DFT-HSE06 gives Cs2Pt3Te4 (Fmmm, no. 69) a computed largest eigenvalue gap in the neighborhood of the Fermi level of 1.841 eV and a computed energy gap between occupied and unoccupied states of 1.841 eV.